Calculated properties

Na15Sn4ReO18F2 in P2, monoclinic, start: HSE06; GW (G0W0@HSE06); computed electronic band gap: 3.3 eV
BaMgZrTe4 in I-4; r²SCAN+rVV10; computed electronic band gap: 1.6 eV
NaSrAuHgAs2 in Pmma, orthorhombic; DFT (PBEsol); computed electronic band gap: 0.0 eV
Mg6CrO7 in C2/m, monoclinic; HSE06 hybrid DFT; computed electronic band gap: 4.1 eV
GeRuO4 in P2_1/c, monoclinic; HSE06 hybrid DFT; computed electronic band gap: 2.4 eV
BeGa2Te2 in P3m1, trigonal; r²SCAN+rVV10; computed electronic band gap: 0.0 eV
Ta6Pt in R-3m; r2SCAN meta-GGA; computed electronic band gap: 0.0 eV
VPd5 in P4/mmm; r2SCAN meta-GGA; computed electronic band gap: 0.0 eV
Mg2TiS4 in Cmmm, orthorhombic; r2SCAN meta-GGA; computed electronic band gap: 0.8 eV
Rh2NbGa in I4/mmm; DFT (PBEsol); computed electronic band gap: 0.0 eV
Au2SbI in I4_1/amd, tetragonal; r²SCAN+rVV10; computed electronic band gap: 0.5 eV
WO3(N2O4) in Imm2, orthorhombic; r²SCAN+rVV10; computed electronic band gap: 2.7 eV